Calculated properties

* Mg2Au2AlGa [P-4m2, #115]: BEEF-vdW volume 20.9 A^3/atom